Calculated properties

optB86b-vdW on r²SCAN geometries gives Si dissolved in NV (P$\bar{6}$m2, No. 187) (Δμ$_i$ ≤ 0 and vacancy E$_f$ ≥ 0 as the only bounds on the rich limits, no limits from other compounds) (remark: the same calculation in r2SCAN missed its lab check; this route is in doubt) an activation energy for V-vacancy-mediated diffusion at equilibrium under V-rich conditions, referenced to the most stable site of 6.76 eV, an equilibrium activation energy for diffusion by the N vacancy mechanism, relative to its most stable site (V-rich limit) of 4.46 eV, an equilibrium activation energy for diffusion by the V vacancy mechanism, relative to its most stable site (N-rich limit) of 4.02 eV and an activation energy for N-vacancy-mediated diffusion at equilibrium under N-rich conditions, referenced to the most stable site of 12.66 eV.